DFT results

compound  space group  system  functional  remark  result
free-standing (100) slab of tetragonal (P42/nmc) HfO2 with 8 cation layers  -  Miller indices referred to a 3.6 × 3.6 × 5.2 Å cell, 1 HF adsorbed per 37 Å² surface cell on each side  r2SCAN+rVV10  not checked against measurements; it may have no barrier to the lower form; only metastable  surface energy (mean of both faces, relative to the crystal and free HF at 0 K) 0.7 J/m²; energy relative to the bulk monoclinic (P21/c) phase and free HF at 0 K 325.6 meV per cation; energy above the lowest structure found for this film 15 meV per cation
gaseous HfCp2Me2  -  name: bis(cyclopentadienyl)dimethylhafnium  ωB97M-V//ωB97X-D3(BJ)  not checked against measurements; more diffuse functions might bind the anion more; the ion is at best metastable  adiabatic electron affinity -0.14 eV; anion vertical detachment energy 0.13 eV
the reaction cyclo[C(CH3)CH2CH2CH2CH2]* → cyclo[C(CH3)CH2CH2CH2CH]* + H* on Pt(111)  -  -  optB88-vdW//rev-vdW-DF2  not checked against measurements  reaction energy (each species adsorbed separately) -0.33 eV
monoclinic (P21/c) HfO2 where Y and Gd occupy 3.12% and 3.12% of the cation sites and compensating vacancies occupy 1.56% of the O sites  -  cell and ions relaxed to zero stress, single Hf30YGdO63 SQS cell  r2SCAN+rVV10  -  mean Born effective charge of Y 3.93 e; mean Born effective charge of Hf 5.11 e; mean Born effective charge of Gd 3.96 e; mean Born effective charge of O -2.56 e
ZnGaInO4  P2/m, No. 10  W-vacancy pair (WIn–VIn), Ga and Zn arranged in rows, +1 charge state, total spin 1/2, on two In sites, one bonded to 6 O at 2.19 Å on average, the other to 6 O at 2.19 Å on average, near-C1 symmetry  PBEsol on HSE06 geometries  -  net spin on all the Ga atoms 0.00 electrons; net spin on all the In atoms -0.01 electrons; net spin on all the O atoms 0.95 electrons; net spin on all the W atoms 0.00 electrons; net spin on all the Zn atoms 0.06 electrons
e + AlCl(PH3) → PH3 + AlCl+ + 2e (dissociative ionization, gas phase)  -  -  PBE0-D3(BJ)//ωB97X-D3(BJ)  not checked against measurements  thermochemical threshold energy at 0 K 9.30 eV
gas-phase reaction Al(CH3CH(CH2)CH3)2(CH3) → AlH(CH3CH(CH2)CH3)(CH3) + CH3C(CH2)CH3  -  -  ωB97M(2)//PBE0-D3(BJ)  the same calculation in ωB97M-V missed its lab check on main-group barriers  activation enthalpy at 298 K (one step) 108.7 kJ/mol
reaction Ta((CH3)3CN)(CH3NCH2)(N(CH3)2)2* → Ta((CH3)3CN)(N(CH3)2)2* + CH3NCH2* on Si-terminated TaSi2(10-12)  -  -  rev-vdW-DF2  this method puts whole depositions too far uphill  reaction energy (each species adsorbed separately) -1.23 eV
amorphous multicomponent oxide with In, Ga and Zn cations in a mole ratio of 4:1:1  -  O atom (bonded to 4 In at 2.16 to 2.45 Å), defect-free quenched configuration #3  LAK on r2SCAN geometries  such values missed their lab check; a learned potential made the glass  quadrupole coupling C_Q of ¹⁷O 1.51 MHz
Ti(CH3)Cl3/purge/SiHCl3/purge/H2/purge thermal ALD cycle for TiSi2 on C54-TiSi2(111) (Si-terminated)  -  doses: 10 Pa for 2 s then 100 Pa for 10 s then 100 Pa for 10 s, with 5 s purges  a mean-field microkinetic model on optB88-vdW//rev-vdW-DF2 (worse than guessing on published processes)  this model missed its lab check; the model has no sink for the precursor's carbon, so any that stays limits growth; saturation is unsure, as dense layers rebuild the surface; etching, with solid C favoured; that may be false, as this functional puts deposition too far uphill; the amount may depend on the film's assumed reach  net Si growth per cycle (300 °C) -10 atoms/nm²; net Ti growth per cycle (300 °C) -5.0 atoms/nm²; net Si growth per cycle (400 °C) -10 atoms/nm²; net Ti growth per cycle (400 °C) -5.0 atoms/nm²
vacuum-separated Hf0.5Zr0.5O2 (111) slab containing 5 cation layers and constructed from the monoclinic structure (space group P21/c)  -  alternating Hf and Zr planes, +1.5% biaxial strain, clean surfaces  r2SCAN+rVV10  not checked against measurements; the k-mesh can miss a band edge  electron affinity (from the bulk band edge, mean of both faces) 2.97 eV
wurtzite GaN  -  Ar at an interstitial site (Ar_i)  r2SCAN with HSE06 band edges  the carriers may be the host's own; a lower state may be missing  highest stable charge 2 e; lowest stable charge 0.00 e